## Co2AlSi (Fm-3m), +1.6% biaxial strain in the (110) plane
TPSS results
magnetization M: 0.29 Bohr magnetons per atom

## Sc2TiSe4 (Cmmm), on the lattice of Sc2HfSe4
DFT-LDA results
remark: doubtful: the smearing may have much effect on the result
magnetization M: 0.03 Bohr magnetons per atom

## CoCu2SiSe4 (I-42m)
PBEsol+SOC results
remark: not the ground state
magnetization M: 0.36 Bohr magnetons per atom

## Sc3CoIn2 (P4/mmm), +1.2% biaxial strain in the (110) plane
PBEsol+SOC results
magnetization M: 0.05 Bohr magnetons per atom

## WHfVO6 (P312)
r2SCAN meta-GGA results
remark: not the ground state
magnetization M: 0.33 Bohr magnetons per atom

## CoNi2Ga (P4/mmm), -1% uniaxial strain along [001]
r2SCAN meta-GGA results
magnetization M: 0.55 Bohr magnetons per atom

## DyTi2Co2 (I4/mmm), +1.5% uniaxial strain along [100]
r2SCAN meta-GGA results
magnetization M: 1.02 Bohr magnetons per atom

## V4GeSn3 (P-43m)
r2SCAN meta-GGA results
remark: not the ground state
magnetization M: 1.45 Bohr magnetons per atom

## Mn2Ge (P63/mmc)
r2SCAN+SOC results
magnetization M: 2.15 Bohr magnetons per atom

## Cr2GaC (C2/m)
OFR2 results
magnetization M: 0.90 Bohr magnetons per atom

## MnCo (Pm-3m), +3.6% biaxial strain in the (110) plane
r2SCAN meta-GGA results
magnetization M: 2.04 Bohr magnetons per atom

## Na2NiO2 (P-3m1)
TASK results
magnetization M: 0.27 Bohr magnetons per atom

## Mg2NiAu (Fm-3m), on the lattice of Mg2NiCu
DFT (PBEsol) results
magnetization M: 0.00 Bohr magnetons per atom

## Mn3Fe2RuNi3Ga3 (Imm2)
DFT (PBEsol) results
magnetization M: 1.00 Bohr magnetons per atom

## Al3Ti3In2 (Amm2), on the lattice of Mg3Ti3In2
r2SCAN meta-GGA results
magnetization M: 0.21 Bohr magnetons per atom

## Ba2CrNbS6 (Fm-3m)
HSE06 hybrid DFT results
remark: not the ground state
magnetization M: 0.30 Bohr magnetons per atom